When Ce1 P6 Sr3 Th2 in C2/m, No. 12 is calculated with r2SCAN+rVV10, the electrons per atom (filled shells, P 3p) is 4.2 and the band centre from the valence band top (filled shells, P 3p) is -1.24 eV. We ran r2SCAN on LaPd2Au in R-3m and found that its electrons per atom (filled shells, La 5d) is 1.9, its band centre from the Fermi level (filled shells, La 5d) is -2.81 eV, its electrons per atom (filled shells, La 4f) is 0.2, its band centre from the Fermi level (filled shells, La 4f) is -2.51 eV, its electrons per atom (filled shells, Pd 4d) is 9.3 and its band centre from the Fermi level (filled shells, Pd 4d) is -2.87 eV. We ran r2SCAN on La1 Mg1 Ni1 in Pmma, No. 51 and found that its electrons per atom (filled shells, La 5d) is 2.6, its band centre from the Fermi level (filled shells, La 5d) is -1.83 eV, its electrons per atom (filled shells, La 4f) is 0.2, its band centre from the Fermi level (filled shells, La 4f) is -1.34 eV, its electrons per atom (filled shells, Ni 3d) is 9.0 and its band centre from the Fermi level (filled shells, Ni 3d) is -1.70 eV. When Cs1 Cu1 F6 Ru1 in C2/c, No. 15 is calculated with r2SCAN, the electrons per atom (filled shells, F 2p) is 5.6 and the band centre from the valence band top (filled shells, F 2p) is -5.54 eV. We ran r2SCAN+rVV10 on Bi2 Pb4 Se5 Te2 in R-3m, No. 166 and found that its electrons per atom (filled shells, Pb 6s) is 1.9, its band centre from the valence band top (filled shells, Pb 6s) is -7.54 eV, its electrons per atom (filled shells, Pb 6p) is 1.6, its electrons per atom (filled shells, Bi 6s) is 2.0, its band centre from the valence band top (filled shells, Bi 6s) is -10.73 eV and its electrons per atom (filled shells, Bi 6p) is 2.5. We ran r2SCAN on In2 Rh3 Ti2 in R-3m, No. 166 and found that its electrons per atom (filled shells, In 5p) is 2.2 and its band centre from the Fermi level (filled shells, In 5p) is -3.30 eV. We ran r2SCAN on Al3 La2 Pd1 in R-3m, No. 166 and found that its electrons per atom (filled shells, Al 3p) is 2.1 and its band centre from the Fermi level (filled shells, Al 3p) is -2.64 eV. When Ir1 Mg1 O6 Pb2 in P2_1/c, No. 14 is calculated with r2SCAN, the electrons per atom (filled shells, Pb 6s) is 1.8, the band centre from the Fermi level (filled shells, Pb 6s) is -6.36 eV, the electrons per atom (filled shells, Pb 6p) is 0.9, the band centre from the Fermi level (filled shells, Pb 6p) is -4.01 eV, the electrons per atom (filled shells, Ir 5d) is 6.1 and the band centre from the Fermi level (filled shells, Ir 5d) is -5.12 eV. When Fe3 Mn1 W2 in P6_3/mmc, No. 194 is calculated with r2SCAN, the electrons per atom (filled shells, W 5d) is 5.1, the band centre from the Fermi level (filled shells, W 5d) is -2.68 eV, the electrons per atom (filled shells, Mn 3d) is 5.7, the band centre from the Fermi level (filled shells, Mn 3d) is -3.04 eV, the electrons per atom (filled shells, Fe 3d) is 6.8 and the band centre from the Fermi level (filled shells, Fe 3d) is -2.60 eV. We ran r2SCAN+rVV10 on As1 Ca1 Cs1 S4 in P2_1/m, No. 11 and found that its electrons per atom (filled shells, Cs 5p) is 6.0, its band centre from the valence band top (filled shells, Cs 5p) is -7.38 eV, its electrons per atom (filled shells, As 4s) is 1.4, its band centre from the valence band top (filled shells, As 4s) is -12.80 eV, its electrons per atom (filled shells, As 4p) is 2.8 and its electrons per atom (filled shells, S 3p) is 4.8. When Ca3 N6 Ta1 Zr2 in C2/m, No. 12 is calculated with r2SCAN, the electrons per atom (filled shells, Zr 4d) is 2.2, the band centre from the Fermi level (filled shells, Zr 4d) is -4.49 eV, the electrons per atom (filled shells, Ta 5d) is 2.8, the band centre from the Fermi level (filled shells, Ta 5d) is -4.96 eV, the electrons per atom (filled shells, N 2p) is 4.4 and the band centre from the Fermi level (filled shells, N 2p) is -4.10 eV. We ran r2SCAN on wolframite InTaO4 in P2/c and found that its electrons per atom (filled shells, O 2p) is 4.9 and its band centre from the valence band top (filled shells, O 2p) is -2.08 eV. When B1 Ge1 La2 Pt6 in I4mm, No. 107 is calculated with r2SCAN, the electrons per atom (filled shells, La 5d) is 2.0, the band centre from the Fermi level (filled shells, La 5d) is -3.71 eV, the electrons per atom (filled shells, La 4f) is 0.2, the band centre from the Fermi level (filled shells, La 4f) is -2.77 eV, the electrons per atom (filled shells, Pt 5d) is 8.9 and the band centre from the Fermi level (filled shells, Pt 5d) is -3.83 eV. When Ga2 Ni1 Pd1 in P2_1, No. 4 is calculated with r2SCAN, the electrons per atom (filled shells, Ga 4p) is 2.2 and the band centre from the Fermi level (filled shells, Ga 4p) is -4.06 eV. We ran r2SCAN+rVV10 on C7H8Cl3N4ORe in P-1 and found that its electrons per atom (filled shells, N 2p) is 3.1, its band centre from the valence band top (filled shells, N 2p) is -6.55 eV, its electrons per atom (filled shells, H 1s) is 0.7, its band centre from the valence band top (filled shells, H 1s) is -7.28 eV, its electrons per atom (filled shells, Cl 3p) is 5.5 and its band centre from the valence band top (filled shells, Cl 3p) is -2.67 eV. We ran r2SCAN on HfZrC2 in R-3m and found that its electrons per atom (filled shells, Hf 5d) is 2.7, its electrons per atom (filled shells, Zr 4d) is 2.7, its electrons per atom (filled shells, C 2p) is 3.3 and its band centre from the Fermi level (filled shells, C 2p) is -2.70 eV. When Ca1 La5 S6 in C2/m, No. 12 is calculated with r2SCAN+rVV10, the electrons per atom (filled shells, La 5d) is 2.1, the electrons per atom (filled shells, La 4f) is 0.2, the band centre from the Fermi level (filled shells, La 4f) is -2.69 eV, the electrons per atom (filled shells, S 3p) is 4.6 and the band centre from the Fermi level (filled shells, S 3p) is -4.61 eV. We ran r2SCAN+rVV10 on C7H5Cl6OSb in P2_1/m, No. 11 and found that its electrons per atom (filled shells, Sb 5s) is 1.2, its band centre from the valence band top (filled shells, Sb 5s) is -10.78 eV, its electrons per atom (filled shells, Sb 5p) is 1.4, its band centre from the valence band top (filled shells, Sb 5p) is -4.42 eV, its electrons per atom (filled shells, H 1s) is 0.7 and its band centre from the valence band top (filled shells, H 1s) is -4.88 eV. When La3 Sn1 Te2 in Immm, No. 71 is calculated with r2SCAN+rVV10, the electrons per atom (filled shells, La 5d) is 2.1, the band centre from the Fermi level (filled shells, La 5d) is -2.65 eV, the electrons per atom (filled shells, La 4f) is 0.2, the band centre from the Fermi level (filled shells, La 4f) is -1.93 eV, the electrons per atom (filled shells, Sn 5s) is 1.4 and the band centre from the Fermi level (filled shells, Sn 5s) is -6.92 eV. We ran r2SCAN on Cu3 Pd5 in Fmmm, No. 69 and found that its electrons per atom (filled shells, Pd 4d) is 9.4, its band centre from the Fermi level (filled shells, Pd 4d) is -2.62 eV, its electrons per atom (filled shells, Cu 3d) is 9.8 and its band centre from the Fermi level (filled shells, Cu 3d) is -2.10 eV. When ordered In3.75Ga0.25Bi in P4/mmm, No. 123 is calculated with r2SCAN+rVV10, the electrons per atom (filled shells, In 5s) is 1.4, the band centre from the Fermi level (filled shells, In 5s) is -4.44 eV, the electrons per atom (filled shells, In 5p) is 1.6, the band centre from the Fermi level (filled shells, In 5p) is -3.75 eV, the electrons per atom (filled shells, Ga 4s) is 1.4 and the band centre from the Fermi level (filled shells, Ga 4s) is -5.01 eV. We ran r2SCAN on Ga1 Ge1 Ti2 in P2_1/m, No. 11 and found that its electrons per atom (filled shells, Ge 4s) is 1.3, its band centre from the Fermi level (filled shells, Ge 4s) is -9.24 eV, its electrons per atom (filled shells, Ge 4p) is 3.1 and its band centre from the Fermi level (filled shells, Ge 4p) is -3.43 eV. We ran r2SCAN+rVV10 on C18H8Cl2CuI2N2O2 in P2_1/c, No. 14 and found that its electrons per atom (filled shells, N 2p) is 3.3, its band centre from the valence band top (filled shells, N 2p) is -5.53 eV, its electrons per atom (filled shells, H 1s) is 0.6, its band centre from the valence band top (filled shells, H 1s) is -6.65 eV, its electrons per atom (filled shells, Cu 3d) is 9.3 and its band centre from the valence band top (filled shells, Cu 3d) is -2.84 eV. We ran r2SCAN+rVV10 on copper(II) tetracyanonickelate in Cmcm, No. 63 and found that its electrons per atom (filled shells, Cu 3d) is 9.2, its band centre from the valence band top (filled shells, Cu 3d) is -3.08 eV, its electrons per atom (filled shells, Ni 3d) is 8.6, its band centre from the valence band top (filled shells, Ni 3d) is -1.69 eV, its electrons per atom (filled shells, C 2p) is 2.5 and its band centre from the valence band top (filled shells, C 2p) is -4.13 eV.